Computed values

Formula	Symmetry	Theory	Remark	Result
Ba2Ca2SiGeTe8	#6	DFT-r2SCAN	-	directional harmonic mean hole mass ⟨1/m_h*⟩⁻¹ 0.452 m_e
NaAgS	P4/nmm	DFT-PBEsol	doubtful: the gap is so narrow that the bands may be inverted	directional harmonic mean hole mass ⟨1/m_h*⟩⁻¹ 0.185 m_e
CoSnCl5F	#1	DFT-r2SCAN	doubtful	directional harmonic mean hole mass ⟨1/m_h*⟩⁻¹ 4.624 m_e
NaRhTe2	R-3m	DFT (LDA)	doubtful: the gap is so narrow that the bands may be inverted	directional harmonic mean hole mass ⟨1/m_h*⟩⁻¹ 0.564 m_e
ZnSe2C2O6F6	#148	HSE06+D3(BJ)	-	directional harmonic mean hole mass ⟨1/m_h*⟩⁻¹ 2.617 m_e; modulus of rigidity (Hill average) 8.19 GPa; aggregate Young's modulus Y (VRH) 20.26 GPa; elastic stiffness constant C11 34.54 GPa; elastic stiffness constant C12 5.24 GPa; elastic stiffness constant C13 4.89 GPa
CaAg2SiS4	I222	r2SCAN+D3(BJ)	-	directional harmonic mean hole mass ⟨1/m_h*⟩⁻¹ 0.388 m_e
Lu3BiO4Br4	#107	HSE06+D3(BJ)	-	directional harmonic mean hole mass ⟨1/m_h*⟩⁻¹ 1.026 m_e; modulus of rigidity (Hill average) 31.63 GPa; aggregate Young's modulus Y (VRH) 77.17 GPa; maximum zone-centre vibrational frequency of the computational cell 632.8 cm-1; enthalpy of mixing ΔH_mix from the P4/nmm end members LuOBr and BiOBr 9.524 meV atom⁻¹; ν_VRH 0.220
TlSeS	#14	MS-B86bl	-	directional harmonic mean hole mass ⟨1/m_h*⟩⁻¹ 0.515 m_e
LiLa2AuO2Te2	#115	DFT-PBEsol	-	directional harmonic mean hole mass ⟨1/m_h*⟩⁻¹ 0.364 m_e; modulus of rigidity (Hill average) 32.19 GPa; aggregate Young's modulus Y (VRH) 83.29 GPa; elastic stiffness constant C11 130.6 GPa; elastic stiffness constant C12 49.07 GPa
Ba2CaSe3	#164	N12	-	directional harmonic mean hole mass ⟨1/m_h*⟩⁻¹ 0.505 m_e; modulus of rigidity (Hill average) 23.64 GPa; aggregate Young's modulus Y (VRH) 59.41 GPa; elastic stiffness constant C11 68.07 GPa; elastic stiffness constant C12 23.76 GPa
Ca4NSbTe	#63	DFT-r2SCAN	-	directional harmonic mean hole mass ⟨1/m_h*⟩⁻¹ 0.311 m_e
SnCd4Se5	#82	DFT-r2SCAN	doubtful	directional harmonic mean hole mass ⟨1/m_h*⟩⁻¹ 5.679 m_e
In4Al2AsP5	#156	SCAN	-	directional harmonic mean hole mass ⟨1/m_h*⟩⁻¹ 0.234 m_e
Li7O2Cl3	I4/mmm	vdW-DF3-opt1	doubtful	directional harmonic mean hole mass ⟨1/m_h*⟩⁻¹ 1.593 m_e
Sn2HfO4	P42/mbc	DFT-r2SCAN	doubtful	directional harmonic mean hole mass ⟨1/m_h*⟩⁻¹ 1.557 m_e
ZnCd3SSe2Te	#38	DFT-r2SCAN	-	directional harmonic mean hole mass ⟨1/m_h*⟩⁻¹ 0.226 m_e; maximum zone-centre vibrational frequency of the computational cell 243.0 cm-1; enthalpy of mixing ΔH_mix from the Amm2 end members Cd4SSe2Te and Zn4SSe2Te 45.16 meV atom⁻¹